Simulation summary

* MgAu<sub>2</sub>SnS<sub>4</sub> (space group I-4, no. 82): PBEsol volume 22.9 Å³/atom